Computed values

1. gas-phase reaction Cu(hfac)(SMe2) → Cu(hfac) + Me2S, hfac: hexafluoroacetylacetonato: a collision-limit estimate on CCSD(T)//PBE0-D3(BJ) (remark: not checked against measurements) upper-bound log10 k(p→∞) at 200 °C, with k in s⁻¹ 1.9, upper-bound log10 k(p→∞) at 300 °C, with k in s⁻¹ 4.8, upper-bound log10 k(p→∞) at 400 °C, with k in s⁻¹ 6.7
2. substitutional Sn on an In site near the amorphous HfO₂/amorphous In₂O₃ interface, 3.0 angstroms inside the In₂O₃ (amorphous) from interface 1: r2SCAN meta-GGA (remark: one site in one model; one charge is only metastable; the glass itself may hold the carrier; includes a wider rearrangement of the stack; the same calculation in HSE06 missed its lab check) defect level (+2/+1) above EV of a-In₂O₃ -0.16 eV
3. Al* + RuCl₂(CO)₃* → AlCl* + RuCl(CO)₃* on Al-terminated RuAl(100): harmonic transition-state theory on RPBE//rev-vdW-DF2 (remark: a lower minimum lies just before the saddle) base-10 logarithm of the per-site forward rate constant in s⁻¹ at 200 °C and unit coverages 10.0, base-10 logarithm of the per-site forward rate constant in s⁻¹ at 300 °C and unit coverages 10.4, base-10 logarithm of the per-site forward rate constant in s⁻¹ at 400 °C and unit coverages 10.7
4. InGaZnO₄ in a low-density amorphous state at 5.24 g/cm³, O atom (bonded to 2 In and 1 Zn; to 2 In, 1 Ga and 1 Zn without the defect; 3.63 Å from the defect) at an O vacancy holding one H (charge -1; as H on metal; the missing O was bonded to 2 Ga and 1 Zn; nearest metals Zn at 1.5 Å, Ga at 1.7 Å, Ga at 2.1 Å, In at 3.3 Å and In at 3.8 Å): r2SCAN meta-GGA (remark: such values missed their lab check; a learned potential made the glass; metals trap two of the electrons, and in HSE06 such forms are almost never as stable as charge +1) C_Q (e²qQ/h) of ¹⁷O 3.28 MHz, EFG asymmetry parameter η 0.78
5. gas-phase dissociative electron attachment e⁻ + AlH2(nPr) → AlH(nPr) + H⁻: B2GP-PLYP-D3(BJ)//ωB97X-D3(BJ) (remark: not checked against measurements) thermochemical onset at 0 K 2.99 eV
6. H-covered AlN(10-10) at a coverage of 13.0 H atoms/nm², starting from the clean surface, reaction H(g) → H(surface), 0.93 nm² surface cell: r2SCAN+rVV10 (remark: not checked against measurements) mean energy change of the reaction on going from zero to this coverage -3.18 eV
7. native-oxide model for ruthenium consisting of a disordered RuO₂ layer on Ru(0001) with 3.8 OH per square nanometre, reaction WF6 → WF5* + F* (with further changes of bonds), surface cell area 1.57 nm², p = 10 Pa: transition-state theory on rev-vdW-DF2//r2SCAN+rVV10 (remark: this method missed its lab check on sticking probabilities; includes a rearrangement of the surface; its electronic state is in doubt; one patch of a glass that a learned potential made) Arrhenius activation energy at 250 °C, relative to the adsorbed state 0.49 eV, log k (base 10, k in s⁻¹) for the surface reaction from the adsorbed state at 250 °C 8.7, log10 of the site-normalised forward rate (s⁻¹) at 250 °C, reverse step neglected 2.2
8. wurtzite Al0.67Sc0.33N with Ga on 16.7% of the cation sites, (0001) film at 0% biaxial strain, one quasi-random Al24Sc16Ga8N48 cell, single domain: r2SCAN meta-GGA (remark: not checked against measurements) elastic constant C11 305 GPa, elastic constant C12 146 GPa, elastic constant C13 128 GPa, elastic constant C33 220 GPa, elastic constant C44 96 GPa
9. first transition state for Si-O bond breaking in aqueous etching of SiO₂ (cluster model Si(OSiH₃)F₂-OSiH₃, H2O attack assisted by HF), 3 further explicit waters, etchant at 1 mol/L, associative path; at this point: Si-O forms: ωB97M-V/SMD//B3LYP-D4 WBI(Si–O_leaving) 0.74, IAO-derived charge of the silicon center 2.01 e, IAO charge on the leaving O -1.02 e, Wiberg bond index of the forming Si–O bond 0.20
10. Ti₂AlN MAX phase: GGA-PBEsol (remark: not checked against measurements) ballistic-limit conductance per cross-sectional area, current crossing the (0001) plane 0.483 ×10¹⁵ S/m², ballistic-limit conductance per cross-sectional area, current crossing the (10-10) plane 0.501 ×10¹⁵ S/m², ballistic-limit conductance per cross-sectional area, current crossing the (11-20) plane 0.502 ×10¹⁵ S/m², ballistic-limit conductance per cross-sectional area, current crossing the (10-11) plane 0.515 ×10¹⁵ S/m², ⟨G/A⟩ in the ballistic limit, averaged over all plane normals 0.529 ×10¹⁵ S/m²
11. Mn migration along the Ti-terminated Cu(111)/TiN(111) coincidence interface, lattices matched 4:3 by surface cells, in-plane rotation 30°, TiN lattice strained to fit by -2.4% and -2.4%: RPBE (remark: the same calculation in r2SCAN missed its lab check; an idealized interface; may depend on the cell's width) activation energy for migration of the Mn interstitial or interstitialcy along [-101] 0.60 eV, activation energy for migration of the Mn interstitial or interstitialcy along [1-21] 0.60 eV
12. amorphous Al₂O₃ with 7.2 OH per 100 Å² of surface, reaction Mo(cht)(CO)3 → Mo(cht)(CO)2* + CO (Mo(cht)(CO)3 = tricarbonyl(cycloheptatriene)molybdenum) at a full inhibitor layer of acetic acid (bound by AcOH + OH* → C2H3O2* + H2O; 5.4 per nm²), surface cell area 1.11 nm², p = 10 Pa: transition-state theory on ωB97M-V//r2SCAN+rVV10 (remark: not checked against measurements; a surface atom is drawn up, over an unknown barrier; from a constrained structure, not a true saddle; one patch of a glass that a learned potential made; the final products' energy is unknown; the reference layer relaxed to a lower form; the slab has a lower form; with estimated vibrations) base-10 logarithm of the per-site net rate in s⁻¹ at 150 °C, assuming no competing reactions -34.7, base-10 logarithm of the per-site net rate in s⁻¹ at 250 °C, assuming no competing reactions -28.5, base-10 logarithm of the per-site net rate in s⁻¹ at 350 °C, assuming no competing reactions -24.3
13. gas-phase formation of the bare Rh⁺ ion via e⁻ + Rh(NH₃) → Rh⁺ + NH₃ + 2e⁻: PBE0-D3(BJ)//ωB97X-D3(BJ) (remark: not checked against measurements; an atom's spin-orbit lowering may be too small) thermochemical onset at 0 K 8.29 eV
14. magnesia (MgO), nitrogen replacing oxygen, charge +1, spin 1, about D3d symmetry, nucleus: O with 6 Mg at 2.09 to 2.11 Å, 5.94 Å from the atom with the most spin, mean of 6 alike: HSE06 hybrid DFT ¹⁷O hyperfine coupling (Axx + Ayy + Azz)/3 -0.17 MHz, electron–nuclear dipolar coupling constant T for ¹⁷O (A∥ = A_iso + 2T) -0.29 MHz, ¹⁷O quadrupolar coupling constant CQ -0.15 MHz, EFG asymmetry parameter η 0.21, Voronoi spin population of the atom 0.003 electrons, site-projected net spin of p character (PAW sphere) 0.003 electrons
15. a-SiO₂ (F coverage: 4.1 nm⁻²), reaction F* + HfCp(NMe2)3 → NMe2* + Hf(C5H5)F(NMe2)2 (HfCp(NMe2)3 = (cyclopentadienyl)tris(dimethylamido)hafnium), surface cell area 1.45 nm², p = 10 Pa: transition-state theory on r2SCAN+rVV10 (remark: this method missed its lab check on sticking probabilities; a higher saddle may lie on the way; a lower path may exist; one patch of a glass that a learned potential made; the slab has a lower form) base-10 logarithm of the per-site net rate in s⁻¹ at 150 °C, assuming no competing reactions 4.0, base-10 logarithm of the per-site net rate in s⁻¹ at 250 °C, assuming no competing reactions 2.9, base-10 logarithm of the per-site net rate in s⁻¹ at 350 °C, assuming no competing reactions 1.7, base-10 logarithm of the per-site net rate in s⁻¹ at 450 °C, assuming no competing reactions 0.9
16. gaseous ReO2(OMe)⁺, doublet, cation of: methoxodioxorhenium: ωB97X-D3(BJ) shortest distance from the central rhenium atom to a ligand oxygen atom 1.662 Å, max. central atom-ligand distance d(Re-O) 1.773 Å, smallest angle between two Re–O bonds at the same Re atom 111 deg, largest O–Re–O bond angle 118 deg
17. 2H-MoSe2 in P63/mmc, interstitial N: DD-RSH-CAM (remark: not converged with the cell's size; a lower state may be missing; this method missed its lab check) transition level ε(+1/0) measured from the VBM 0.23 eV, transition level ε(+1/0) measured down from the CBM 1.15 eV
18. splitting of surface-bound CO₂ into surface-bound CO and one oxygen adatom on the nickel/silicon-terminated (010) face of NiSi (b the shortest axis, c the longest): harmonic transition-state theory on rev-vdW-DF2 (remark: this method missed its lab check on barriers) base-10 logarithm of the forward reaction rate constant in s⁻¹ at 200 °C 7.9, base-10 logarithm of the forward reaction rate constant in s⁻¹ at 300 °C 8.9, base-10 logarithm of the forward reaction rate constant in s⁻¹ at 400 °C 9.6, base-10 logarithm of the per-site reverse rate constant in s⁻¹ at 300 °C and unit coverages 2.1, log10 of the fraction of gas-phase collisions with the surface that lead to reaction at 300 °C 0.0
19. a-In-Zn-O (cation ratio In:Zn = 1:3), O atom (bonded to 1 In and 3 Zn at 1.99 to 2.22 Å), quenched structure 3, no defects: LAK on r2SCAN geometries (remark: such values missed their lab check; a learned potential made the glass) C_Q (e²qQ/h) of ¹⁷O -1.54 MHz
20. zinc solute at the Σ5 (310)[001] coincidence-site-lattice symmetric tilt boundary in bcc molybdenum, Γ = 1/0.78 atoms/nm²: RPBE (remark: only its sign in r2SCAN was checked against measurements) Rice-Wang strengthening energy per solute atom (positive = strengthening, negative = embrittling), solute in its most stable site on either fracture surface -1.41 eV
21. (2×1)-reconstructed Ge(100) surface with each dimer capped by one OH and one H and all OH on the same side of the row, band of the Hf-N stretch of N bonded to two C and Hf (mixed with the rock of CH3 bonded to C; rock of CH3 bonded to N; the highest in wavenumber of 3 such; one mode per cell) at the reacting site after the step O-H* + Hf(NEtMe)4 → O-Hf(NEtMe)3* + HNEtMe, cell area 1.3 nm²: rev-vdW-DF2 (remark: not checked against measurements; the product may have lower forms) absolute IR intensity A per cell (E-field perpendicular to the surface) 8.5 km/mol
22. the gas-phase dissociative electron attachment e⁻ + PdOF → PdF + O⁻: CCSD(T)//ωB97X-D3(BJ) (remark: not checked against measurements) thermochemical onset at 0 K 1.50 eV
23. non-crystalline In–Ga–Zn oxide with [In]:[Ga]:[Zn] = 1:3:6, Zn atom (bonded to 5 O at 1.95 to 2.23 Å), quenched structure 2, no defects: r2SCAN with semicore states (remark: such values missed their lab check; a learned potential made the glass) ⁶⁷Zn quadrupole coupling C_Q (eQV_zz/h) 15.5 MHz
24. an isolated pair of neutral Mg and Ca atoms, lowest electronic state found, the interaction energy over the bare nuclei's repulsion: scalar-relativistic r2SCAN (remark: not checked against measurements) interatomic screening function at 1.5 Å separation 0.00549, interatomic screening function at 1.6 Å separation 0.00436, interatomic screening function at 1.8 Å separation 0.00295, interatomic screening function at 2 Å separation 0.00212, interatomic screening function at 2.2 Å separation 0.00156, interatomic screening function at 2.4 Å separation 0.00103
25. SiCl₂I₂* → SiCl₂I* + I* on Co/Si-terminated CoSi(100): optB88-vdW//rev-vdW-DF2 (remark: the same calculation in rev-vdW-DF2 missed its lab check) transition-state energy referenced to the vapour-phase reactant -1.38 eV
26. splitting of surface-bound MoO(NH₃)Cl₂ into surface-bound MoO(NH₃)Cl and one chlorine adatom on the (001) face of beta-Mo₂N terminated by molybdenum and nitrogen: r2SCAN+rVV10//rev-vdW-DF2 (remark: the same calculation in rev-vdW-DF2 missed its lab check) ETS − EIS, with the adsorbed reactant as initial state 0.02 eV
27. the reaction Ta(NH2)Cl4* → Ta(HCl)(NH)Cl3* on N-terminated ε-TaN(10-11): harmonic transition-state theory on r2SCAN+rVV10//rev-vdW-DF2 (remark: the same calculation in rev-vdW-DF2 missed its lab check on barriers; a bond is so stretched that an adsorbate may be little more than its pieces; the barrier may be far too high, as the path may not begin at the reactant's lowest pose) base-10 logarithm of the forward reaction rate constant in s⁻¹ at 200 °C -3.9, base-10 logarithm of the forward reaction rate constant in s⁻¹ at 300 °C -0.8, base-10 logarithm of the forward reaction rate constant in s⁻¹ at 400 °C 1.3
28. the reaction CH2CCH* + O* → CH2CC* + OH* on Ir(211): harmonic transition-state theory on r2SCAN+rVV10//rev-vdW-DF2 (remark: the same calculation in rev-vdW-DF2 missed its lab check on barriers) base-10 logarithm of the per-site forward rate constant in s⁻¹ at 200 °C and unit coverages -6.0, base-10 logarithm of the per-site forward rate constant in s⁻¹ at 300 °C and unit coverages -2.7, base-10 logarithm of the per-site forward rate constant in s⁻¹ at 400 °C and unit coverages -0.3, base-10 logarithm of the per-site reverse rate constant in s⁻¹ at 300 °C and unit coverages -4.4
29. hydroxylated monoclinic ZrO2(-111), with 4.5 bridging OH per nm², bis(ethylcyclopentadienyl)ruthenium adsorbed on a full inhibitor layer of bis(dimethylamino)dimethylsilane (bound by SiMe2(NMe2)2 + H* → SiC4H12N* + C2H7N; 2.3 per nm²), 1.33 nm² cell: ωB97M-V//r2SCAN+rVV10 (remark: not checked against measurements; the reference layer relaxed to a lower form) non-dissociative adsorption energy (negative if bound) -0.67 eV
30. polar orthorhombic Hf₀.₅Zr₀.₅O₂ whose cation sites are 6.25% Ga and 6.25% Sc, with 3.12% of the O sites vacant to compensate, zero stress, one Hf₁₄Zr₁₄Ga₂Sc₂O₆₂ special quasirandom structure (SQS): r2SCAN+rVV10 (remark: a more distorted form of the stress-free polar phase is lower) effective number of nearest neighbors of Ga 4.9, mean bond length at Ga sites 1.963 Å, effective number of nearest neighbors of Hf 6.5, mean bond length at Hf sites 2.120 Å, effective number of nearest neighbors of Zr 6.5, mean bond length at Zr sites 2.133 Å
31. non-crystalline In–Ga–Zn oxide with [In]:[Ga]:[Zn] = 2:1:1, O atom (of a hydroxyl; neighbours Zn at 2.01 Å (which has 4 O), In at 2.22 Å (6 O), In at 2.37 Å (7 O); H at 0.967 Å; 0.97 Å from the defect) at interstitial H (charge +1; as a hydroxyl; nearest metals Zn at 2.3 Å, In at 2.6 Å, In at 2.7 Å, In at 2.9 Å and In at 2.9 Å), spectrum broadened by 1 eV, photon energies calibrated using the experimental ZnO peak: r2SCAN with half a core hole (remark: such values missed their lab check; a learned potential made the glass) X-ray absorption onset E_onset at the O K edge (0.25 Mb criterion) 533.84 eV, O K-edge absorption centroid position in the 528–548 eV window 540.07 eV, oxygen K-edge absorption peak energy (1st of 5 peaks) 535.7 eV, energy of the 2nd of 5 maxima in the oxygen K-edge X-ray absorption spectrum 537.0 eV, hν at O K-edge XAS peak 3 of 5 539.9 eV, energy of the 4th of 5 peaks in the oxygen K-edge X-ray absorption spectrum 541.7 eV
32. the gas-phase reaction TiCpCl3 → TiCpCl2 + Cl: ωB97M-V//PBE0-D3(BJ) (remark: not checked against measurements) molar reaction enthalpy at 298 K 330.2 kJ mol⁻¹